Mg3V2Al18 in Fd-3m was studied in r²SCAN, where its density of electronic states at εF equals 0.40 per eV per atom. Within r²SCAN, CmCr2B6 in Immm is found to have a density of electronic states at εF of 0.33 per eV per atom. Rb2Zn3BeF12 in R-3m was studied in r²SCAN, where its density of electronic states at εF equals 0.26 per eV per atom. YAg2F6 in Immm was studied in r²SCAN, where its density of electronic states at εF equals 0.21 per eV per atom.